1. L10 NiFe in P4/mmm, (110)-oriented surface, 3.5 Å thick film: PBEsol electronic density of states near the Fermi level (within about 0.2 eV) 1.039 states/eV per atom, maximum atom-resolved spin moment 2.814 μB
2. V2C in P-3m1: LDA electronic density of states near the Fermi level (within about 0.2 eV) 0.577 states/eV per atom, Fermi velocity averaged over the Fermi surface 2.183 10⁵ m/s
3. TiMoSi2 in P2_1/m, (110)-oriented surface, 9.2 Å thick film: PBEsol electronic density of states near the Fermi level (within about 0.2 eV) 0.635 states/eV per atom
4. GeSiC in P3m1: PBE electronic density of states near the Fermi level (within about 0.2 eV) 0.179 states/eV per atom